Calculated properties

RPBE on rescaled r2SCAN geometries gives the Ti-Cl pair (Ti on Ru's site and Cl off-centre on a vacant Ru site) in Ru in P63/mmc (96-site supercell, 2.29 Å apart, on lattice sites 2.71 Å apart, sharing 4 host neighbours, Cl beside 6 Ru) (remark: the same calculation in r2SCAN missed its lab check on indium's pairs in Cu and Ag; may include binding to the vacancy beside Cl) a binding energy (positive for attraction) of 0.245 eV. HSE06 hybrid DFT gives Pd_i in Pb2ZrTiO6 (PZT 50/50) in No. 160 (remark: a lower state may be missing; less sure for a partly filled d or f shell; a charge may not be stable; the host's gap is unsure; this method missed its lab check) a (3+/4+) defect level above the top of the valence band of 0.77 eV, a (3+/4+) defect level below the bottom of the conduction band of 3.15 eV, a (2+/3+) defect level above the top of the valence band of 0.92 eV and a (2+/3+) defect level below the bottom of the conduction band of 3.00 eV. ωB97X-D3(BJ) gives the gas-phase protolysis ReCl5 + HN(CH3)2 → Re(N(CH3)2)Cl4 + HCl an entropy of activation at 298 K and 1 bar relative to the separated reactants on the triplet path of -167.9 J/(mol K) and a zero-point energy contribution to the activation enthalpy relative to the separated reactants on the triplet pathway of -9.7 kJ mol⁻¹. HSE06 on r2SCAN geometries predicts that a Ga atom (bonded to 4 O; 3.82 Å from the defect) at an O vacancy (charge 0; the missing O was bonded to 2 In and 2 Ga; nearest metals In at 1.9 Å, Ga at 1.9 Å, Ga at 2.4 Å, In at 2.4 Å and In at 3.6 Å) in amorphous In-Ga-Zn oxide (In:Ga:Zn = 2:3:1) (remark: such values missed their lab check; a learned potential made the glass) has a ⁷¹Ga quadrupolar coupling constant C_Q of -12.7 MHz.